Computed values

| crystal | symmetry | method | result |
|---|---|---|---|
| Mn2Co3Al | Cmmm | PBEsol | lattice parameter a 3.953 Å; b-axis lattice constant 11.87 Å; lattice constant c 2.843 Å; density 7.811 g/cm3; avg. NN distance rNN 2.422 Å; smallest interatomic separation 2.419 Å |
| SrPb2Te3 | C2/m | HSE06 | lattice parameter a 4.656 Å; b-axis lattice constant 6.571 Å; lattice constant c 14.01 Å; density 6.857 g/cm3; avg. NN distance rNN 3.269 Å; average nearest-neighbor distance around Te (CN = 6) 3.293 Å |